Computed values

## Li<sub>2</sub>H<sub>4</sub>SeO<sub>6</sub> in C2/m
r2SCAN+D4 results
energy of formation: -1.3 eV per atom

## Ru<sub>3</sub>Pt<sub>2</sub> in R-3m
r2SCAN meta-GGA results
net moment: 0.0 μB per atom

## CsMgBi in P4/nmm
HSE06 hybrid DFT results
computed band gap: 1.1 eV

## pyrochlore Ca<sub>2</sub>Sb<sub>2</sub>O<sub>7</sub>, ion: Cu, by: interstitial, charge: 2, directions: 1
a search for hops corrected in HSE06 (with a learned potential, which alone relaxed some or all structures) results
migration barrier for interstitial Cu²⁺ along the easiest path, by HSE06: 2.17 eV

## orthorhombic SrSnO3 in Pnma
r2SCAN meta-GGA results
shear modulus: 86 GPa
Young's modulus: 218 GPa

## Ag5Hf2F13 in P1
r2SCAN+rVV10 results
volume: 13 Å³ per atom

## Cd<sub>14</sub>GeTe<sub>16</sub> in Pmm2
r2SCAN+rVV10 results
computed band gap: 0.4 eV

## FrPrF<sub>4</sub> in Pnma
r2SCAN+rVV10 results
volume: 18 Å³ per atom

## SrTa<sub>2</sub>O<sub>6</sub> in P4/mmm
r2SCAN meta-GGA results
density: 7.35 g/cm³
energy above competing phases: 27 meV/atom
cohesive energy: 7.13 eV/atom

## Cr<sub>7</sub>Nb<sub>5</sub>O<sub>24</sub> in Cmm2
r2SCAN meta-GGA results
remark: the magnetic order is undecided
largest atomic moment: 2.35 μB
magnetisation: 0.58 T
size of the spin polarisation at Fermi level: 100 %
lead of parallel spins over the best other order: 2 meV per magnetic atom

## Cd2SiS4 in I-42m, P on S's site
the study of a defect (r2SCAN+rVV10, against HSE06's band edges) results
defect's formation energy in mid-gap, under the growth that favours it: 1.29 eV

## A15 Mo<sub>3</sub>Si in Pm-3n, elements: metals
r2SCAN meta-GGA results
energy of the cheapest swap of two unlike atoms: 3.24 eV